{"formula": "TaP", "sg": "I41md, No. 109", "case": "freestanding 0.5-nm-thick (100)-oriented thin film, 3-layer slab at 300 K, current in the [001] direction", "xc": "PBEsol on rescaled r2SCAN geometries", "remark": "not checked against measurements", "width-normalised Sharvin conductance G_Sh/W [G₀/nm]": 1.78, "ballistic conductance normalised to cross-sectional area [×10¹⁵ S/m²]": 0.278, "Sharvin conductance per unit area relative to the bulk value": 11.5, "bulk-normalized conductivity (CRTA, same τ as bulk)": 6.22, "majority-spin fraction of the ballistic conductance [%]": 58}
{"formula": "Mo", "sg": "Im-3m, No. 229", "case": "freestanding 0.67-nm-thick (110)-oriented thin film, 3 layers of atoms, upper face decorated with ordered chlorine adatoms (7.1 nm⁻²), J ∥ [1-1-1], T = 300 K", "xc": "RPBE on rescaled r2SCAN geometries", "remark": "not checked against measurements; the adsorbed atoms are so close that they probably repel and overlap", "width-normalised Sharvin conductance G_Sh/W [G₀/nm]": 9.68, "ballistic conductance normalised to cross-sectional area [×10¹⁵ S/m²]": 1.11, "Sharvin conductance per unit area relative to the bulk value": 0.912, "bulk-normalized conductivity (CRTA, same τ as bulk)": 0.522, "ballistic conductance relative to the clean film along the same crystal direction": 0.708}
{"formula": "CoSi2", "sg": "Fm-3m, No. 225", "case": "freestanding 0.82-nm-thick (111)-oriented thin film, 8-layer slab, Si-terminated on both sides, outermost Si–Si interlayer spacing 1.53 Å before relaxation, transport along [1-21] at 300 K", "xc": "r²SCAN", "remark": "not checked against measurements", "ballistic conductance per unit width at E − E_F = -0.2 eV [G₀/nm]": 8.08, "ballistic conductance per unit width at E − E_F = -0.1 eV [G₀/nm]": 7.31, "ballistic conductance per unit width at E − E_F = +0.1 eV [G₀/nm]": 6.66, "ballistic conductance per unit width at E − E_F = +0.2 eV [G₀/nm]": 7.16}
{"formula": "MoSi2", "sg": "I4/mmm, No. 139", "case": "freestanding 3.13-nm-thick (001)-oriented thin film, [110] transport at 300 K, 24 atomic layers, two Si-terminated surfaces with an as-cut outer Si–Mo interlayer distance of 1.29 Å", "xc": "PBEsol on rescaled r2SCAN geometries", "remark": "not checked against measurements", "width-normalised Sharvin conductance G_Sh/W [G₀/nm]": 7.64, "ballistic conductance normalised to cross-sectional area [×10¹⁵ S/m²]": 0.190, "Sharvin conductance per unit area relative to the bulk value": 1.56, "bulk-normalized conductivity (CRTA, same τ as bulk)": 1.33}
{"formula": "Al", "sg": "Fm-3m, No. 225", "case": "freestanding 1.84-nm-thick (111)-oriented thin film, 8-layer slab at 300 K, current in the [10-1] direction", "xc": "PBEsol on rescaled r2SCAN geometries", "remark": "not checked against measurements", "width-normalised Sharvin conductance G_Sh/W [G₀/nm]": 29.4, "ballistic conductance normalised to cross-sectional area [×10¹⁵ S/m²]": 1.23, "Sharvin conductance per unit area relative to the bulk value": 0.842, "bulk-normalized conductivity (CRTA, same τ as bulk)": 0.692}
{"formula": "Cu", "sg": "Fm-3m, No. 225", "case": "freestanding 0.21-nm-thick (111)-oriented thin film, 1 monolayer, 300 K, transport along [1-21]", "xc": "PBEsol on rescaled r2SCAN geometries", "remark": "not checked against measurements", "ballistic conductance per unit width at E − E_F = -0.2 eV [G₀/nm]": 3.19, "ballistic conductance per unit width at E − E_F = -0.1 eV [G₀/nm]": 3.24, "ballistic conductance per unit width at E − E_F = +0.1 eV [G₀/nm]": 3.32, "ballistic conductance per unit width at E − E_F = +0.2 eV [G₀/nm]": 3.37}
{"formula": "TiSi", "sg": "Pnma, No. 62", "case": "freestanding 0.5-nm-thick (001)-oriented thin film, 8 atomic layers thick, each surface Si/Ti-terminated and cut 1.13 Å above the underlying Si/Ti layer, T = 300 K, current in the [100] direction", "xc": "PBEsol on rescaled r2SCAN geometries", "remark": "not checked against measurements", "width-normalised Sharvin conductance G_Sh/W [G₀/nm]": 2.66, "ballistic conductance normalised to cross-sectional area [×10¹⁵ S/m²]": 0.414, "Sharvin conductance per unit area relative to the bulk value": 1.63, "bulk-normalized conductivity (CRTA, same τ as bulk)": 1.33}
{"formula": "CuAl2", "sg": "I4/mcm, No. 140", "case": "freestanding 0.57-nm-thick (110)-oriented thin film, 5 atomic planes, both surfaces truncated at the Al plane 1.35 Å above the next Al plane, ordered array of 4.9 H adatoms per nm² on the upper surface, current in the [001] direction at 300 K", "xc": "RPBE on rescaled r2SCAN geometries", "remark": "not checked against measurements", "width-normalised Sharvin conductance G_Sh/W [G₀/nm]": 5.47, "ballistic conductance normalised to cross-sectional area [×10¹⁵ S/m²]": 0.736, "Sharvin conductance per unit area relative to the bulk value": 0.652, "bulk-normalized conductivity (CRTA, same τ as bulk)": 0.366, "ballistic conductance relative to the clean film along the same crystal direction": 0.824}
{"formula": "Nb", "sg": "Im-3m, No. 229", "case": "freestanding 1.41-nm-thick (110)-oriented thin film, 6-layer slab at 300 K, current in the [001] direction", "xc": "PBEsol + non-self-consistent spin-orbit coupling on rescaled r2SCAN geometries", "remark": "not checked against measurements", "ballistic conductance per unit width at E − E_F = -0.2 eV [G₀/nm]": 33.9, "ballistic conductance per unit width at E − E_F = -0.1 eV [G₀/nm]": 32.4, "ballistic conductance per unit width at E − E_F = +0.1 eV [G₀/nm]": 28.5, "ballistic conductance per unit width at E − E_F = +0.2 eV [G₀/nm]": 26.1}
{"formula": "CoSi", "sg": "P213", "case": "free-standing 1.24 nm thick (110) film, 24 atomic layers, both faces Si-terminated and cut 0.58 Å above the next Co/Si layer, 300 K, current along [1-10]", "xc": "RPBE on rescaled r2SCAN geometries", "remark": "not checked against measurements; functionals differ widely on its moments", "ballistic conductance per unit width at E − E_F = -0.2 eV [G₀/nm]": 4.27, "ballistic conductance per unit width at E − E_F = -0.1 eV [G₀/nm]": 4.08, "ballistic conductance per unit width at E − E_F = +0.1 eV [G₀/nm]": 3.28, "ballistic conductance per unit width at E − E_F = +0.2 eV [G₀/nm]": 3.76}
{"formula": "NbSi2", "sg": "P6222, No. 180", "case": "freestanding 0.44-nm-thick (0001)-oriented thin film, 2-layer slab at 300 K, current in the [10-10] direction", "xc": "PBEsol on rescaled r2SCAN geometries", "remark": "not checked against measurements", "width-normalised Sharvin conductance G_Sh/W [G₀/nm]": 4.42, "ballistic conductance normalised to cross-sectional area [×10¹⁵ S/m²]": 0.784, "Sharvin conductance per unit area relative to the bulk value": 2.25, "bulk-normalized conductivity (CRTA, same τ as bulk)": 2.96}
{"formula": "RhAl", "sg": "Pm-3m, No. 221", "case": "freestanding 2.95-nm-thick (110)-oriented thin film, 14-layer slab at 300 K, current in the [1-10] direction", "xc": "PBEsol on rescaled r2SCAN geometries", "remark": "not checked against measurements", "ballistic conductance per unit width at E − E_F = -0.2 eV [G₀/nm]": 13.3, "ballistic conductance per unit width at E − E_F = -0.1 eV [G₀/nm]": 13.1, "ballistic conductance per unit width at E − E_F = +0.1 eV [G₀/nm]": 15.1, "ballistic conductance per unit width at E − E_F = +0.2 eV [G₀/nm]": 17.8}
{"formula": "Rh", "sg": "Fm-3m", "case": "free-standing 1.1 nm thick (111) film, 5 atomic layers, 300 K, current along [1-21]", "xc": "PBEsol on rescaled r2SCAN geometries", "remark": "not checked against measurements; functionals differ widely on its moments", "ballistic conductance per unit width at E − E_F = -0.2 eV [G₀/nm]": 27.1, "ballistic conductance per unit width at E − E_F = -0.1 eV [G₀/nm]": 26.2, "ballistic conductance per unit width at E − E_F = +0.1 eV [G₀/nm]": 25.4, "ballistic conductance per unit width at E − E_F = +0.2 eV [G₀/nm]": 25.2}
{"formula": "MoP", "sg": "P-6m2", "case": "free-standing 1.12 nm thick (10-10) film, 8 atomic layers, unlike faces with the top one P-terminated, with 9.7 F atoms/nm² adsorbed in an ordered layer on the top face, 300 K, current along [1-210]", "xc": "PBEsol on rescaled r2SCAN geometries", "remark": "not checked against measurements", "ballistic conductance per unit width at E − E_F = -0.2 eV [G₀/nm]": 8.87, "ballistic conductance per unit width at E − E_F = -0.1 eV [G₀/nm]": 8.23, "ballistic conductance per unit width at E − E_F = +0.1 eV [G₀/nm]": 8.20, "ballistic conductance per unit width at E − E_F = +0.2 eV [G₀/nm]": 8.46}
{"formula": "TiN", "sg": "Fm-3m, No. 225", "case": "freestanding 0.64-nm-thick (100)-oriented thin film, 3 layers of atoms, upper face decorated with ordered hydrogen adatoms (5.6 nm⁻²), J ∥ [001], T = 300 K", "xc": "RPBE on rescaled r2SCAN geometries", "remark": "not checked against measurements", "ballistic conductance per unit width at E − E_F = -0.2 eV [G₀/nm]": 7.15, "ballistic conductance per unit width at E − E_F = -0.1 eV [G₀/nm]": 6.96, "ballistic conductance per unit width at E − E_F = +0.1 eV [G₀/nm]": 7.11, "ballistic conductance per unit width at E − E_F = +0.2 eV [G₀/nm]": 8.34}
{"formula": "Pd2Si", "sg": "P-62m, No. 189", "case": "freestanding 0.56-nm-thick (10-10)-oriented thin film, [1-210] transport at 300 K, 7 atomic layers, two Pd-terminated surfaces with an as-cut outer Pd–Si interlayer distance of 0.34 Å", "xc": "PBEsol on rescaled r2SCAN geometries", "remark": "not checked against measurements", "width-normalised Sharvin conductance G_Sh/W [G₀/nm]": 2.56, "ballistic conductance normalised to cross-sectional area [×10¹⁵ S/m²]": 0.356, "Sharvin conductance per unit area relative to the bulk value": 1.01, "bulk-normalized conductivity (CRTA, same τ as bulk)": 0.671}
{"formula": "RuAl", "sg": "Pm-3m, No. 221", "case": "freestanding 0.75-nm-thick (100)-oriented thin film, 5 atomic layers, Al-terminated on both sides, ordered N adlayer of 5.6 atoms/nm² on the top surface, T = 300 K, transport along [010]", "xc": "PBEsol on rescaled r2SCAN geometries", "remark": "not checked against measurements", "ballistic conductance per unit width at E − E_F = -0.2 eV [G₀/nm]": 8.02, "ballistic conductance per unit width at E − E_F = -0.1 eV [G₀/nm]": 7.23, "ballistic conductance per unit width at E − E_F = +0.1 eV [G₀/nm]": 6.22, "ballistic conductance per unit width at E − E_F = +0.2 eV [G₀/nm]": 5.52}
{"formula": "Au", "sg": "Fm-3m, No. 225", "case": "freestanding 1.43-nm-thick (111)-oriented thin film, 6-layer slab at 300 K, current in the [10-1] direction", "xc": "RPBE on rescaled r2SCAN geometries", "remark": "not checked against measurements", "width-normalised Sharvin conductance G_Sh/W [G₀/nm]": 16.7, "ballistic conductance normalised to cross-sectional area [×10¹⁵ S/m²]": 0.887, "Sharvin conductance per unit area relative to the bulk value": 1.02, "bulk-normalized conductivity (CRTA, same τ as bulk)": 0.987}
{"formula": "WC", "sg": "P-6m2, No. 187", "case": "freestanding 0.43-nm-thick (0001)-oriented thin film, conduction along [11-20] at 300 K, 3 layers of atoms, each face ending in tungsten", "xc": "RPBE on rescaled r2SCAN geometries", "remark": "not checked against measurements; very sensitive to the Fermi level", "ballistic conductance per unit width at E − E_F = -0.2 eV [G₀/nm]": 2.98, "ballistic conductance per unit width at E − E_F = -0.1 eV [G₀/nm]": 2.87, "ballistic conductance per unit width at E − E_F = +0.1 eV [G₀/nm]": 4.46, "ballistic conductance per unit width at E − E_F = +0.2 eV [G₀/nm]": 6.09}
{"formula": "WSi2", "sg": "I4/mmm, No. 139", "case": "freestanding 0.59-nm-thick (101)-oriented thin film, [010] transport at 300 K, 6 atomic layers, two Si-terminated surfaces with an as-cut outer Si–W interlayer distance of 0.99 Å", "xc": "PBEsol + non-self-consistent spin-orbit coupling on rescaled r2SCAN geometries", "remark": "not checked against measurements", "ballistic conductance per unit width at E − E_F = -0.2 eV [G₀/nm]": 5.91, "ballistic conductance per unit width at E − E_F = -0.1 eV [G₀/nm]": 6.59, "ballistic conductance per unit width at E − E_F = +0.1 eV [G₀/nm]": 4.79, "ballistic conductance per unit width at E − E_F = +0.2 eV [G₀/nm]": 3.31}
{"formula": "NiAl", "sg": "Pm-3m, No. 221", "case": "freestanding 0.61-nm-thick (110)-oriented thin film, 3 layers of atoms, upper face decorated with ordered oxygen adatoms (8.6 nm⁻²), J ∥ [1-10], T = 300 K", "xc": "r²SCAN", "remark": "not checked against measurements", "ballistic conductance per unit width at E − E_F = -0.2 eV [G₀/nm]": 2.46, "ballistic conductance per unit width at E − E_F = -0.1 eV [G₀/nm]": 2.67, "ballistic conductance per unit width at E − E_F = +0.1 eV [G₀/nm]": 3.23, "ballistic conductance per unit width at E − E_F = +0.2 eV [G₀/nm]": 2.73}
{"formula": "Ni2Si", "sg": "Pnma", "case": "free-standing 0.35 nm thick (001) film, 6 atomic layers, both faces Ni-terminated and cut 0.64 Å above the next Si layer, 300 K, current along [100]", "xc": "PBEsol on rescaled r2SCAN geometries", "remark": "not checked against measurements", "width-normalised Sharvin conductance G_Sh/W [G₀/nm]": 3.09, "ballistic conductance normalised to cross-sectional area [×10¹⁵ S/m²]": 0.683, "Sharvin conductance per unit area relative to the bulk value": 0.997, "bulk-normalized conductivity (CRTA, same τ as bulk)": 0.780}
{"formula": "Ir", "sg": "Fm-3m, No. 225", "case": "freestanding 3.11-nm-thick (111)-oriented thin film, 14 layers of atoms, upper face decorated with ordered oxygen adatoms (7.8 nm⁻²), J ∥ [1-21], T = 300 K", "xc": "RPBE on rescaled r2SCAN geometries", "remark": "not checked against measurements", "ballistic conductance per unit width at E − E_F = -0.2 eV [G₀/nm]": 58.6, "ballistic conductance per unit width at E − E_F = -0.1 eV [G₀/nm]": 58.9, "ballistic conductance per unit width at E − E_F = +0.1 eV [G₀/nm]": 57.9, "ballistic conductance per unit width at E − E_F = +0.2 eV [G₀/nm]": 58.2}
{"formula": "W", "sg": "Im-3m, No. 229", "case": "freestanding 3.02-nm-thick (111)-oriented thin film, 33-layer slab at 300 K, current in the [10-1] direction", "xc": "PBEsol on rescaled r2SCAN geometries", "remark": "not checked against measurements", "ballistic conductance per unit width at E − E_F = -0.2 eV [G₀/nm]": 20.0, "ballistic conductance per unit width at E − E_F = -0.1 eV [G₀/nm]": 17.7, "ballistic conductance per unit width at E − E_F = +0.1 eV [G₀/nm]": 17.8, "ballistic conductance per unit width at E − E_F = +0.2 eV [G₀/nm]": 18.9}